{"compound": "hafnium substituted for niobium at the 180° domain wall on the (11-20) plane of LiNbO3 (space group R3c)", "system": "the Y wall, charge -1, defect at (0, 0, 0) of the non-polar parent's rhombohedral cell, one defect per 82 Å² of wall", "method": "r2SCAN+rVV10", "shortest hafnium bond at the most stable domain-wall position [Å]": 2.03, "net Bader charge of Hf at its preferred position at the wall [e]": 2.73, "shortest hafnium bond in the energetically preferred domain [Å]": 2.00, "net atomic charge of Hf from Bader analysis, preferred domain [e]": 2.72}
{"compound": "Ni(CH2CHCH2)(CH2CHCH)* decomposition to Ni(CH2CHCH2)* + CH2CHCH* on an Ni-terminated δ-Ni2Si(100) slab with axes labelled so that b < a < c", "method": "harmonic transition-state theory on RPBE//rev-vdW-DF2", "remark": "the saddle has no imaginary mode on a rigid slab", "lg(k_fwd/s⁻¹) at 200 °C": 8.0, "lg(k_fwd/s⁻¹) at 300 °C": 8.8, "lg(k_fwd/s⁻¹) at 400 °C": 9.4, "log10(k_rev/s⁻¹) at 300 °C, per site at unit coverages": 8.3}
{"compound": "gas-phase bond cleavage in PO2⁻ yielding PO + O⁻", "method": "ωB97M-V//ωB97X-D3(BJ)", "remark": "not checked against measurements", "dissociation energy D_0 [eV]": 7.07}
{"compound": "the reaction RhCl(PF3)2* → Rh(PF3)2* + Cl* on Rh(111) precovered with 3.8 NH per nm²", "system": "1.57 nm² cell", "method": "harmonic transition-state theory on RPBE//rev-vdW-DF2", "remark": "may be too fast, as any rise to the separated fragments isn't counted", "log10 γ (reaction probability per gas-phase collision with the surface, no blocking by the layer, 300 °C)": 0.0}
{"compound": "the reaction Ru(dmbd)(CO)3* → Ru(CH3C(CH)C(CH2)CH3)(CO)3* + H* on Ru(0001) precovered with 5.0 O per nm²", "system": "1.59 nm² cell, dmbd: 2,3-dimethylbutadiene", "method": "RPBE//rev-vdW-DF2", "reaction barrier measured from the adsorbed reactant [eV]": 1.23, "TS energy vs. gas-phase reactant [eV]": 1.00}
{"compound": "the gas-phase reaction AsF → As + F", "method": "a collision-limit estimate on ωB97M(2)//PBE0-D3(BJ)", "remark": "not checked against measurements", "upper limit of log10 k∞ (k∞ in s⁻¹) at 200 °C": -29.8, "upper limit of log10 k∞ (k∞ in s⁻¹) at 300 °C": -22.0, "upper limit of log10 k∞ (k∞ in s⁻¹) at 400 °C": -16.5}
{"compound": "(001)-cut slab of θ-Al2O3 (C2/m) with 6 cationic layers and vacuum on both sides", "system": "indexed on a 11.8 × 2.9 × 5.6 Å cell, 2×1 cell, with 2 HF taken up on each face per 34 Å² cell", "method": "LDA on r2SCAN+rVV10 geometries", "remark": "not checked against measurements", "surface energy (mean of both faces, relative to the crystal and free HF at 0 K) [J/m2]": -0.85, "relative energy (bulk R-3c corundum plus free HF at 0 K taken as zero) [meV per cation]": -23.8, "energy of the crystal that it was cut from relative to the bulk α (corundum, R-3c) phase [meV per cation]": 127.8, "average adsorption energy E_ads per HF molecule, referenced to the clean slab (negative if favourable) [eV]": -3.726}
{"compound": "H-covered Si(001)-2×1", "system": "reaction GeH2(g) + H* → GeH3* (insertion in a surface bond) at a surface Si atom, 2.36 nm² cell", "method": "HSE06-D3(BJ)//r2SCAN+rVV10", "remark": "not checked against measurements", "forward reaction barrier from the adsorbed state [eV]": 0.29, "transition state energy with respect to the isolated reactants [eV]": -0.82, "ΔE‡_rev [eV]": 1.50}